Computed values

We ran PBEsol on Si: the Si(001) surface with 1 B and 2 Ga added, structure d6ef7f and found that its ΔE vs. initial structure is -2.41 eV.